Simulation summary

- Au (111)/BaSO<sub>4</sub> (001) interface: r2SCAN+rVV10 (remark: this method failed a lab check: a work of adhesion's change between two substrates) interfacial cleavage energy 0.420 J/m², effective work of adhesion min(W<sub>sep</sub>, 2γ_metal) 0.425 J/m², Young's contact angle 131 °
- Pr (0001) [P6<sub>3</sub>/mmc]/La<sub>2</sub>O<sub>3</sub> (0001) [P-3m1]: r2SCAN+rVV10 (remark: this method failed a lab check: work of separation) work of separation (WoS) 1.17 J/m²
- Ag<sub>2</sub>SiS<sub>3</sub> (001) [P2<sub>1</sub>/c]/CaS (100) [Fm-3m]: r2SCAN+rVV10 work of separation (WoS) 0.612 J/m², closest atomic contact across the interface 2.47 Å, interface dipole 1.36 eV
- AlInAs<sub>2</sub> (100) [P-4m2] [zincblende (110)]/KNdS<sub>2</sub> (10-14) [R-3m]: r2SCAN+rVV10 work of separation (WoS) 0.637 J/m², closest atomic contact across the interface 2.34 Å, interface dipole 1.75 eV
- Cmcm MgTi2O5(110) on C2/c BiVO4(010): r2SCAN+rVV10 work of separation (WoS) 1.12 J/m², closest atomic contact across the interface 2.04 Å, interface dipole -0.942 eV
- GaSb (110) [F-43m]/SrIn<sub>2</sub>P<sub>2</sub> (10-12) [P6<sub>3</sub>/mmc], coincidence cell 2: r2SCAN+rVV10 work of separation (WoS) 0.850 J/m², closest atomic contact across the interface 2.35 Å, interface dipole 0.114 eV
- Co<sub>2</sub>FeGa (100) [Fm-3m]/PtP<sub>2</sub> (100) [Pa-3]: r2SCAN+rVV10 (remark: this method failed a lab check: work of separation) work of separation (WoS) 3.93 J/m²
- V<sub>3</sub>Si (111) [Pm-3n]/Co (0001) [P6<sub>3</sub>/mmc]: r2SCAN+rVV10 work of separation (WoS) 4.41 J/m², closest atomic contact across the interface 2.34 Å, interfacial contact potential -0.989 eV